## CaCu₂Ge₂ (I4/mmm, tetragonal)
DFT (r2SCAN) results
remark: not checked against measurements
Ge s-state weight in the summed PDOS at E_F: 5 %
Ge p contribution to the projected density of states at the Fermi level: 58 %

## phi-AgIn₂
DFT (r2SCAN) results
remark: not checked against measurements
Ag s-state weight in the summed PDOS at E_F: 5 %
Ag p contribution to the projected density of states at the Fermi level: 3 %
percentage Ag d character of the projected density of states at the Fermi level: 5 %
In s-state weight in the summed PDOS at E_F: 18 %
In p contribution to the projected density of states at the Fermi level: 69 %
percentage In d character of the projected density of states at the Fermi level: 1 %

## Heusler ScCu₂In (Fm3̄m, cubic)
DFT (r2SCAN) results
remark: not checked against measurements
Sc s-state weight in the summed PDOS at E_F: 1 %
percentage Sc d character of the projected density of states at the Fermi level: 53 %
Cu s-state weight in the summed PDOS at E_F: 5 %
Cu p contribution to the projected density of states at the Fermi level: 7 %
percentage Cu d character of the projected density of states at the Fermi level: 13 %
In s-state weight in the summed PDOS at E_F: 1 %

## LuPd₂Si₂ (I4/mmm, tetragonal)
DFT (r2SCAN) results
remark: not checked against measurements
Si s-state weight in the summed PDOS at E_F: 3 %
Si p contribution to the projected density of states at the Fermi level: 28 %
percentage Si d character of the projected density of states at the Fermi level: 1 %

## AlB2-type NbB2 (P6/mmm)
DFT (r2SCAN) results
remark: not checked against measurements
Nb p contribution to the projected density of states at the Fermi level: 1 %
percentage Nb d character of the projected density of states at the Fermi level: 74 %
B s-state weight in the summed PDOS at E_F: 1 %
B p contribution to the projected density of states at the Fermi level: 24 %

## ZrNi₂Al₅ (I4/mmm, tetragonal)
DFT (r2SCAN) results
remark: not checked against measurements
percentage Zr d character of the projected density of states at the Fermi level: 26 %
Ni s-state weight in the summed PDOS at E_F: 2 %
Ni p contribution to the projected density of states at the Fermi level: 1 %
percentage Ni d character of the projected density of states at the Fermi level: 33 %
Al s-state weight in the summed PDOS at E_F: 5 %
Al p contribution to the projected density of states at the Fermi level: 31 %

## CaRh₂Ge₂ (I4/mmm, tetragonal)
DFT (r2SCAN) results
remark: not checked against measurements
Ca s-state weight in the summed PDOS at E_F: 2 %
Ca p contribution to the projected density of states at the Fermi level: 2 %
percentage Ca d character of the projected density of states at the Fermi level: 6 %
Rh s-state weight in the summed PDOS at E_F: 3 %
Rh p contribution to the projected density of states at the Fermi level: 3 %
percentage Rh d character of the projected density of states at the Fermi level: 43 %

## Ti₃SiC₂ (P6₃/mmc, hexagonal)
DFT (r2SCAN) results
remark: not checked against measurements
C p contribution to the projected density of states at the Fermi level: 5 %

## NiAs-type CuSn
DFT (r2SCAN) results
remark: not checked against measurements
Cu s-state weight in the summed PDOS at E_F: 5 %
Cu p contribution to the projected density of states at the Fermi level: 6 %
percentage Cu d character of the projected density of states at the Fermi level: 17 %
Sn s-state weight in the summed PDOS at E_F: 13 %
Sn p contribution to the projected density of states at the Fermi level: 59 %

## MgCu₄In (F4̄3m, cubic)
DFT (r2SCAN) results
remark: not checked against measurements
In p contribution to the projected density of states at the Fermi level: 39 %

## NbIr (Pmma)
DFT (r2SCAN) results
remark: not checked against measurements; the lattice has imaginary phonons at 295 K in one or more functionals
Nb s-state weight in the summed PDOS at E_F: 4 %
Nb p contribution to the projected density of states at the Fermi level: 2 %
percentage Nb d character of the projected density of states at the Fermi level: 61 %
Ir s-state weight in the summed PDOS at E_F: 2 %
Ir p contribution to the projected density of states at the Fermi level: 4 %
percentage Ir d character of the projected density of states at the Fermi level: 27 %

## hexagonal ReB₂
DFT (r2SCAN) results
remark: not checked against measurements
Re s-state weight in the summed PDOS at E_F: 1 %
Re p contribution to the projected density of states at the Fermi level: 1 %
percentage Re d character of the projected density of states at the Fermi level: 79 %
B s-state weight in the summed PDOS at E_F: 1 %
B p contribution to the projected density of states at the Fermi level: 20 %

## CrB-type HfAl (Cmcm, orthorhombic)
DFT (r2SCAN) results
remark: not checked against measurements
Hf s-state weight in the summed PDOS at E_F: 1 %
Hf p contribution to the projected density of states at the Fermi level: 1 %
percentage Hf d character of the projected density of states at the Fermi level: 78 %
Al s-state weight in the summed PDOS at E_F: 2 %
Al p contribution to the projected density of states at the Fermi level: 16 %
percentage Al d character of the projected density of states at the Fermi level: 1 %

## hexagonal NbSi₂
DFT (r2SCAN) results
remark: not checked against measurements
Nb p contribution to the projected density of states at the Fermi level: 1 %
percentage Nb d character of the projected density of states at the Fermi level: 72 %
Si s-state weight in the summed PDOS at E_F: 2 %
Si p contribution to the projected density of states at the Fermi level: 21 %
percentage Si d character of the projected density of states at the Fermi level: 3 %

## YCo₂Si₂ (I4/mmm, tetragonal)
DFT (r2SCAN) results
remark: not checked against measurements
Y s-state weight in the summed PDOS at E_F: 1 %
Y p contribution to the projected density of states at the Fermi level: 1 %
percentage Y d character of the projected density of states at the Fermi level: 20 %
Co s-state weight in the summed PDOS at E_F: 1 %
Co p contribution to the projected density of states at the Fermi level: 3 %
percentage Co d character of the projected density of states at the Fermi level: 55 %